Simulation summary

At the r2SCAN meta-GGA level, intermetallic HfZr2NbZn8 (space group R3m, #160) shows an avg. Bader vol. (Hf) of 15.9 Å^3, an avg. Bader vol. (Zr) of 16.6 Å^3, an avg. Bader vol. (Nb) of 18.4 Å^3 and an avg. Bader vol. (Zn) of 15.5 Å^3.